Computed values

orthorhombic TiW in Cmmm, uniaxial [010] strain of +3% by EAM (force field) -> E(ε) − E(0) 11.25 meV per atom, uniaxial stress (tension positive) 7.112 GPa
orthorhombic Ca3AsSb in Pmm2, -1% (001) biaxial strain by DFT-PBE -> E(ε) − E(0) 1.515 meV per atom, average in-plane stress (tensile positive) -0.633 GPa